{"compound": "Ta9As2Te16", "space_group": "P1", "system": "dopants on nearby sites", "method": "HISS", "electronic DOS in a window of about ±0.4 eV centered on the Fermi energy [states/eV per atom]": 0.296}
{"compound": "Cu2CdSnTe4", "space_group": "I-42m", "system": "P substituting for Cd, 1 in 4", "method": "r2SCAN+D3(BJ)", "substitution energy E_sub [eV]": 2.82}
{"compound": "Ti2Pt2Se5Te3", "space_group": "P3m1", "system": "Sb substituting for Te (site 2 of 3), 1 in 9", "method": "rVV10", "lattice parameter along the a axis [angstrom]": 3.844, "unit-cell edge length c [angstrom]": 22.82, "mean dopant–neighbour distance over the 3 closest atoms [angstrom]": 2.674, "atomic volume change ΔΩ/Ω0 [%]": -0.368}
{"compound": "SnGe2", "space_group": "Imma", "system": "(110) surface plane, hydrogen-terminated film, 6.0 Å thick", "method": "GGA-PBEsol", "E_vac − E_VBM [eV]": 5.07}
{"compound": "RhZn2Ga", "space_group": "P63/mmc", "method": "GGA-PBEsol", "electronic DOS in a window of about ±0.4 eV centered on the Fermi energy [states/eV per atom]": 0.446}
{"compound": "SrPdCuAsSb", "space_group": "P4/nmm", "system": "(100) surface plane, t_film = 6.8 Å", "method": "r²SCAN", "remark": "doubtful", "electronic DOS in a window of about ±0.2 eV centered on the Fermi energy [states/eV per atom]": 0.567}
{"compound": "LaPdTl", "space_group": "P31m", "system": "neutral N interstitial, 27 atoms/cell", "method": "HSE", "electronic DOS in a window of about ±0.4 eV centered on the Fermi energy [states/eV per atom]": 0.539}
{"compound": "Co2V2O7", "space_group": "C2/m", "system": "(010) surface plane, t_film = 4.2 Å", "method": "HSE", "mean nearest-neighbour distance [angstrom]": 1.751, "vertical distance between the film's topmost and bottommost nuclei [angstrom]": 2.779, "shortest interatomic distance d_min [angstrom]": 1.676}